Calculated properties

With r2SCAN + T-matrix, we obtain for Mn on C's site in 3C-SiC [F-43m] (charge +2, 3 unpaired electrons, Mn relaxed off the site, like an interstitial beside a vacancy) (remark: not checked against measurements; the defect's scattering is probably a little low; a charged defect's resonance can depend on the cell's size; leaves out scattering by the defect's spin or reorientation) a minimum resonant phonon-scattering frequency, sharp or broad, from the phase shifts δ(ω) of 4.0 THz.